Crystal  Space group  Functional  Result
MnCo3Ga2  P-3m1  OFR2  near-Fermi-level density of states (DOS, window half-width ≈ 0.4 eV) 0.636 states/eV per atom; spin polarization ratio near the Fermi energy 31.27 %; largest atomic spin magnetic moment 2.989 μB
Rh2AgGe  Pm-3m, No. 221  optB88-vdW  near-Fermi-level density of states (DOS, window half-width ≈ 0.4 eV) 0.548 states/eV per atom